- Ta3WMo2 (Amm2): r2SCAN+SOC density of states within about 0.4 eV of the Fermi energy 0.670 states/eV per atom
- trigonal WSiC2 (P3m1), phosphorus atom occupying a carbon lattice site (P_C) (next to 3 Si and 1 W), 6.25% P substitution: PBE density of states within about 0.4 eV of the Fermi energy 0.312 states/eV per atom
- TaNbN2 (P-6m2), neutral Nb vacancy, 36-atom cell: PBE density of states within about 0.4 eV of the Fermi energy 0.208 states/eV per atom
- C54 titanium disilicide (Fddd), niobium atom occupying a titanium lattice site (Nb_Ti), 8.33% Nb substitution: r2SCAN density of states within about 0.4 eV of the Fermi energy 0.317 states/eV per atom
- hexagonal SrCuP (P6_3/mmc): PW91 density of states within about 0.4 eV of the Fermi energy 0.126 states/eV per atom
- tetragonal Th3Al2 (P4/mbm), neutral thorium-site vacancy (V_Th) (6-fold site), simulation box of 30 atoms: PBEsol density of states within about 0.4 eV of the Fermi energy 1.137 states/eV per atom
- rhombohedral LaTi2BiO6 (R32), nitrogen atom occupying an oxygen lattice site (N_O) (3-fold site), 1 in every 18 substituted: PBEsol density of states within about 0.4 eV of the Fermi energy 0.425 states/eV per atom
- Si3C (P-4m2): PBE density of states within about 0.4 eV of the Fermi energy 0.144 states/eV per atom
- rhombohedral ordered Ta0.5Nb0.5C (R-3m): r2SCAN density of states within about 0.4 eV of the Fermi energy 0.319 states/eV per atom
- HfTiSSe3 (P3m1), neutral S vacancy, 24-atom cell: PBE+D3(BJ) density of states within about 0.4 eV of the Fermi energy 0.379 states/eV per atom
- NaTh3 (Pm-3m), Zr substituting for Na, 1 in 8: PBEsol density of states within about 0.4 eV of the Fermi energy 1.460 states/eV per atom
- CsW3O9 (P6/mmm), neutral W vacancy, 26-atom cell: PBEsol density of states within about 0.4 eV of the Fermi energy 0.634 states/eV per atom
- MnFePt6 (Fm-3m): LDA (remark: not the ground state) density of states within about 0.4 eV of the Fermi energy 0.964 states/eV per atom, spin polarisation of the electronic states near the Fermi level -5.82 %, maximum local spin moment 3.564 μB
- orthorhombic Au2PbPSb (Amm2): LDA density of states within about 0.4 eV of the Fermi energy 0.347 states/eV per atom
- trigonal Li3Mg2 (P3m1): PBEsol density of states within about 0.4 eV of the Fermi energy 0.453 states/eV per atom
- hexagonal close-packed silver, neutral single vacancy (V_Ag), simulation box of 36 atoms: PBEsol (remark: doubtful) density of states within about 0.4 eV of the Fermi energy 0.297 states/eV per atom
- tetragonal SrLaCuO4 (I4mm), nitrogen atom occupying an oxygen lattice site (N_O) (next to 1 Cu and 1 La), 5% N substitution: PBE density of states within about 0.4 eV of the Fermi energy 0.301 states/eV per atom
- orthorhombic CdSn5O6 (Pmm2): PBE+D3 (remark: doubtful) density of states within about 0.4 eV of the Fermi energy 0.093 states/eV per atom
- LuTe2 (P4/nmm): PBEsol (remark: doubtful) density of states within about 0.4 eV of the Fermi energy 0.149 states/eV per atom
- trigonal Hf2SSeTe2 (P3m1), neutral hafnium-site vacancy (V_Hf) (3-fold site), simulation box of 24 atoms: LDA density of states within about 0.4 eV of the Fermi energy 0.246 states/eV per atom
- rock-salt GaTe (Fm-3m): revPBE density of states within about 0.4 eV of the Fermi energy 0.371 states/eV per atom
- monoclinic Ti2NbAl9 (C2/m), neutral antisite niobium on the titanium sublattice (Nb_Ti), simulation box of 36 atoms: PBEsol density of states within about 0.4 eV of the Fermi energy 0.328 states/eV per atom
- L12 AuAg3 (Pm-3m), Ga substituting for Au, 1 in 8: PBEsol density of states within about 0.4 eV of the Fermi energy 0.275 states/eV per atom
- hexagonal Cu2AlSn (P-6m2): PBEsol (remark: doubtful) density of states within about 0.4 eV of the Fermi energy 0.330 states/eV per atom
- Cr3Ge (Pm-3n), neutral Ge vacancy, 32-atom cell: optB88-vdW density of states within about 0.4 eV of the Fermi energy 0.786 states/eV per atom
- tetragonal Ta2Se (P4/nmm), bromine atom occupying a selenium lattice site (Br_Se), 1 in every 8 substituted: r2SCAN+D3(BJ) density of states within about 0.4 eV of the Fermi energy 0.527 states/eV per atom
- tetragonal Si2GeC (P-4m2): AM05 density of states within about 0.4 eV of the Fermi energy 0.198 states/eV per atom
- YNi2Si2 (I4/mmm), Cu substituting for Ni, 25% Cu: PBE density of states within about 0.4 eV of the Fermi energy 0.512 states/eV per atom
- lanthanum tritelluride, freestanding sheet: PBEsol density of states within about 0.4 eV of the Fermi energy 0.706 states/eV per atom
- monoclinic NbMo2S6 (Cm): optB86b-vdW (remark: doubtful) density of states within about 0.4 eV of the Fermi energy 0.329 states/eV per atom
- Hf2Zr2C3 (R3m): r2SCAN density of states within about 0.4 eV of the Fermi energy 0.337 states/eV per atom
- Ta2Se5 (C2/m): LDA density of states within about 0.4 eV of the Fermi energy 0.435 states/eV per atom